DFT results

PET-MAD-S 1.6 (machine-learned potential) run on RaCdSbF [P4/nmm, tetragonal], As incorporated on the Sb sublattice (AsSb), site fraction 1/8 finished: ΔE_sub = -0.19 eV